First-principles data

RuO2 (space group P42/mnm, tetragonal) (biaxially strained by +1% in the (110) plane) was studied in r2SCAN+SOC, where its mean density of states in a window of roughly ±0.2 eV centred on EF equals 0.504 states/eV per atom, its strain energy equals 4.380 meV atom⁻¹ and its average in-plane stress (σxx + σyy)/2 (tensile > 0) equals 6.659 GPa.